cubic PbF2, using the r²SCAN-relaxed structure
functional: r2SCAN with spin-orbit coupling, by independent particles and with the shift to HSE06's gap, where absorption reaches 1 per μm
remark: by direct transitions alone, 0.13 eV above the indirect gap
calculated E_g^opt: 5.45 eV
experiment: band gap = 5.0 eV (CaF2 type, approximate)

olivine-type Mg2GeSe4, using the r²SCAN-relaxed structure
functional: G0W0 and the Wannier-Mott model, for the lowest exciton, which may be dark or indirect
remark: estimated for the indirect exciton, with the direct one at 3.04 eV, and with the binding by the Wannier–Mott model
calculated E_g^opt: 2.90 eV
experiment: band gap = 2.02 eV (orthorhombic, single crystal)

α-InCl, geometry optimized at the r²SCAN+rVV10 level
functional: r2SCAN+rVV10 with independent particles and HSE06's gap, where absorption reaches 1 per μm
calculated E_g^opt: 2.62 eV

orthorhombic Ag2 I3 O11 V1 (Pbca), geometry optimized at the r²SCAN+rVV10 level
functional: r2SCAN+rVV10 with independent particles and HSE06's gap, where absorption reaches 1 per μm
calculated E_g^opt: 2.29 eV

rock-salt LiBr (Fm-3m), on the r2SCAN structure
functional: G0W0 and the Bethe-Salpeter equation, for the lowest exciton, which may be dark or indirect
calculated E_g^opt: 7.17 eV
experiment: band gap = 7.6 eV (NaCl structure)

orthorhombic Cs2 Hg1 S8 Sn3 (P2_12_12_1), geometry optimized at the r²SCAN+rVV10 level
functional: G0W0 and the Bethe-Salpeter equation, for the lowest exciton, which may be dark or indirect
calculated E_g^opt: 2.88 eV
experiment: band gap = 2.72 eV (orthorhombic)

pyrite-type RuS2 (Pa-3), using the r²SCAN-relaxed structure
functional: r2SCAN with independent particles and HSE06's gap, where absorption reaches 1 per μm
remark: by direct transitions alone, 1.10 eV above the indirect gap
calculated E_g^opt: 2.83 eV
experiment: band gap = 1.3 eV

rock-salt BaO (Fm-3m), on the r2SCAN structure
functional: G0W0 and the Bethe-Salpeter equation, for the lowest exciton, which may be dark or indirect
calculated E_g^opt: 3.50 eV
experiment: band gap = 3.8 eV